Computed values

NbPtTl (F-43m) by r²SCAN => density 13.14 g/cm³, mean distance to the nearest neighbour 2.724 Å, lattice constant a 6.291 Å, mean distance from the Tl site to its 4 nearest neighbours 2.724 Å
full-Heusler TiMn2Si by r²SCAN (remark: doubtful) => density 6.478 g/cm³, mean distance to the nearest neighbour 2.492 Å, lattice constant a 5.754 Å, mean distance from the Ti site to its 8 nearest neighbours 2.492 Å